monoclinic GdCd₄O(BO₃)₃ (Cm) was studied in r²SCAN, where its energy above the convex hull equals 6 meV/atom, its energy of cohesion equals 5.30 eV per atom and its crystal density equals 6.13 g cm⁻³.
rhombohedral Sr₂Mn(BO₃)₂ (R-3m) was studied in r2SCAN+U, where its energy above the convex hull equals 24 meV/atom and its crystal density equals 4.41 g cm⁻³.
Within r²SCAN, orthorhombic NiSbAs (Pmn2₁) is found to have an elastic shear modulus of 52.9 GPa, a modulus of elasticity of 136 GPa, a Poisson ratio (ν) of 0.29, a crystal density of 7.58 g cm⁻³, a bulk modulus of elasticity of 108 GPa and a universal anisotropy factor AU of 1.4.
Fr2BiCuCl6 (Fm-3m) was studied in r2SCAN+rVV10, where its electron effective mass for density of states calculations equals 1.0 mₑ, its Nc at room temperature equals 2.6e+19 cm^-3, its energy separation to the next conduction band equals 1.74 eV, its hole eff. mass equals 0.61 mₑ, its mdh* equals 1.7 mₑ and its effective valence band density of states (300 K) equals 5.5e+19 cm^-3.
Within r²SCAN, orthorhombic Ca₃Zn₈Al₃ intermetallic (Immm) is found to have an elastic shear modulus of 39.4 GPa, a modulus of elasticity of 98.2 GPa, a Poisson ratio (ν) of 0.25, a crystal density of 4.64 g cm⁻³, a bulk modulus of elasticity of 64.5 GPa and a universal anisotropy factor AU of 0.62.
Within r2SCAN+rVV10, monoclinic cesium barium lead sulfide (Cs₂BaPb₂S₄) (C2/m) is found to have a ⟨V_Bader⟩(Cs) of 38.6 Å3, a ⟨V_Bader⟩(Ba) of 26.6 Å3, a ⟨V_Bader⟩(Pb) of 28.4 Å3 and a ⟨V_Bader⟩(S) of 36.8 Å3.
Within r²SCAN, TlCr3S5 (C2/m) is found to have an effective mass of electrons along the crystallographic b axis of 1.7 mₑ, a me* (6° from c*) of 2.1 mₑ and a conduction-band effective mass at 6° from the a axis of 6.2 mₑ.
Within r2SCAN shifted to the HSE06 gap, hexagonal lanthanum beryllium titanium sulfide (La₃BeTiS₇) (P6₃) is found to have an ordinary refractive index at 589 nm of 2.61 and a nc(589 nm) of 1.25.
tetragonal La₂YAl intermetallic (P4mm) was studied in r²SCAN, where its formation energy equals -0.2 eV per atom.
Within r²SCAN, tetragonal thallium iridium fluoride (Tl₂IrF₆) (I4/mmm) is found to have a minimum iridium–fluorine bond distance d_min of 1.93 angstrom and a minimum thallium–fluorine bond distance d_min of 2.97 angstrom.
Within r2SCAN+rVV10 shifted to the HSE06 gap, monoclinic Hg₃SbAsS₃ (P2₁/c) is found to have a refractive index at 589 nm in a direction 12° from the a axis of 3.51, a refractive index at 589 nm for light polarized along b of 3.62 and a principal refractive index at 589 nm (axis inclined 47° to c) of 3.63.
rhombohedral silver scandium telluride (AgScTe₂) (R-3m) was studied in r2SCAN+rVV10 shifted to the HSE06 gap, where its ordinary refractive index at 589 nm equals 4.49 and its nc(589 nm) equals 4.04.
Within r2SCAN+rVV10, monoclinic barium lanthanum chloride (BaLaCl₅) (C2/c) is found to have a second-order elastic constant C44 of 11.7 GPa, a second-order elastic constant C55 of 24.9 GPa, a second-order elastic constant C66 of 13.3 GPa, a second-order elastic constant C15 of 7.3 GPa, a second-order elastic constant C25 of 4.7 GPa and a second-order elastic constant C35 of 3.8 GPa.
orthorhombic barium gallium nitride (BaGaN) (Pmma) was studied in r2SCAN+rVV10, where its Re εr at 633 nm wavelength equals 6.2 and its imaginary part of the dielectric constant at a wavelength of 633 nm equals 4.5.
orthorhombic HfZr₆Nb intermetallic (Amm2) was studied in r²SCAN, where its colour parameter L* equals 82, its CIELAB red-green coordinate a* equals 1, its b* value equals 4 and its CIELAB chroma equals 4.
Y6NiS5 (C2/m) was studied in r²SCAN, where its plasma frequency ωp equals 1.74 eV, its root-mean-square Fermi velocity equals 3.07 ×10⁵ m/s, its λ × ρ0 equals 53.0 ×10⁻¹⁶ Ω m², its lowest Drude plasma frequency equals 1.65 eV, its ωp,max equals 1.89 eV and its electrical resistivity times electron mean free path (ρ·λ) for transport along the best axis equals 44.8 ×10⁻¹⁶ Ω m².
triclinic lanthanum tin sulfide (La₁₂Sn₅S₂₈) (P1) was studied in HSE, where its calculated fundamental gap including spin–orbit effects equals 2.39 eV.
Within r2SCAN+U, BaFe(PO4)2 (C2/m) is found to have an avg. Bader charge (Ba) of 1.72 e, an avg. Bader charge (Fe) of 2.09 e, an avg. Bader charge (P) of 3.88 e and an avg. Bader charge (O) of -1.45 e.
Within r²SCAN, monoclinic Pd₆CuGa₅ intermetallic (P2/m) is found to have a density of electronic states at εF of 0.35 per eV per atom.
monoclinic rhodium telluride (Rh₃Te₄) (C2/m) was studied in r²SCAN, where its interband part of Im ε(ω) at a photon energy of 0.5 eV equals 42, its interband part of Im ε(ω) at a photon energy of 0.75 eV equals 29, its interband part of Im ε(ω) at a photon energy of 1 eV equals 26, its interband part of Im ε(ω) at a photon energy of 1.25 eV equals 29, its interband part of Im ε(ω) at a photon energy of 1.5 eV equals 25 and its interband part of Im ε(ω) at a photon energy of 2 eV equals 17.
rhombohedral zinc manganese fluoride (ZnMn₄F₁₀) (R-3m) was studied in HSE, where its highest Mn on-site moment magnitude within atom-centered spheres equals 4.40 μ_B.
Within r²SCAN, Sr2Cu4AlSi (P-3m1) is found to have an interband part of Im ε(ω) at a photon energy of 0.5 eV of 51, an interband part of Im ε(ω) at a photon energy of 0.75 eV of 27, an interband part of Im ε(ω) at a photon energy of 1 eV of 16, an interband part of Im ε(ω) at a photon energy of 1.25 eV of 8.8, an interband part of Im ε(ω) at a photon energy of 1.5 eV of 12 and an interband part of Im ε(ω) at a photon energy of 2 eV of 10.
UW4C4 (P4/m) was studied in r²SCAN, where its avg. Bader charge (U) equals 1.82 e, its avg. Bader charge (W) equals 1.19 e and its avg. Bader charge (C) equals -1.65 e.
rhombohedral La₈GeAs₃Te₄ (R-3m) was studied in r2SCAN+rVV10, where its occupied Ge 4p band center relative to the Fermi level equals -1.42 eV, its electron occupation of the 4s subshell per arsenic atom equals 1.5, its occupied As 4s band center relative to the Fermi level equals -10.53 eV, its electron occupation of the 4p subshell per arsenic atom equals 3.8, its occupied As 4p band center relative to the Fermi level equals -2.54 eV and its electron occupation of the 5s subshell per tellurium atom equals 1.6.